{"compound": "a-InGaZnO4 surface, OH coverage 6.9 nm⁻²", "system": "reaction O-H* + O-AlEt2* → (O)2AlEt* + C2H6 (later ligand exchange; following O-H* + AlEt3 → O-AlEt2* + C2H6; the grafted Al is bonded to one O and one OH of the surface), surface supercell of 1.16 nm²", "method": "r2SCAN+rVV10", "remark": "not checked against measurements; one patch of a glass that a learned potential made", "reaction energy to separated products at the most favourable site found [eV]": -0.54}